Calculated properties

formula & symmetry & system & functional & remark & specific surface energy [J/m²] \\
\hline
tetragonal Co3Pd & I4/mmm & (100) slab, t_film = 7.2 Å & DFT-PBEsol & - & 2.52 \\
hexagonal Mn3Ni & P6_3/mmc & (0001) slab, t_film = 3.9 Å & DFT (r2SCAN) & - & 2.98 \\
monoclinic ordered Mg0.4Cd0.6Se0.4Te0.6 & Cm & (010) slab, t_film = 6.7 Å & BEEF-vdW & doubtful: it includes the strain energy of another functional's geometry & 0.35 \\
cubic Mo3Pd2N & P4_132 & (001) slab, t_film = 5.1 Å & HSE03 & doubtful: it includes the strain energy of another functional's geometry & 2.77 \\
monoclinic ordered Cd0.8Zn0.2Te & Cm & (010) slab, t_film = 9.0 Å & bond-order (force field) & - & 0.60 \\
Pt2Ni5Ga2 & C2/m & (001) surface, 11.0 Å film & PET-OMat-S (machine-learned potential) & - & 1.53 \\
tetragonal BaRhIrSn2 & P4/nmm & (100) slab, t_film = 9.2 Å & SevenNet-0 (machine-learned potential) & - & 0.69 \\
monoclinic Pt3Si & - & (010) slab, t_film = 3.9 Å & r²SCAN+SOC & doubtful: it includes the strain energy of another functional's geometry & 1.81 \\
tetragonal Nb6MoCr & I4/mmm & (100) slab, t_film = 4.5 Å & DFT (r2SCAN) & doubtful: the cells may be in different spin or electronic states, so their differences needn't come from the stated change & 2.43 \\
tetragonal Ga8Sn & I4/mmm & (110) slab, t_film = 12.3 Å & DFT-PBEsol & - & 0.66 \\
IrAl2 & Cmcm & (001) surface, 7.1 Å film & MACE-MPA-0 (machine-learned potential) & - & 1.40 \\
CsIF & I4/mmm & (110) surface, 6.2 Å film & mBEEF & doubtful: it includes the strain energy of another functional's geometry & 0.08 \\
corundum-type In2S3 & - & (11-20) slab, t_film = 6.6 Å & DFT-PBEsol & - & 0.49 \\
NaSnF2Cl & P21/m & (001) surface, 7.7 Å film & hybrid DFT (HSE06) & doubtful: it includes the strain energy of another functional's geometry & 0.08 \\
tetragonal MoCu4 & I4/mmm & (110) slab, t_film = 5.4 Å & DFT (LDA) & doubtful: it includes the strain energy of another functional's geometry & 2.77 \\
tetragonal TiVMoCo & P4mm & (110) slab, t_film = 8.5 Å & optB86b-vdW & doubtful: it includes the strain energy of another functional's geometry & 2.58 \\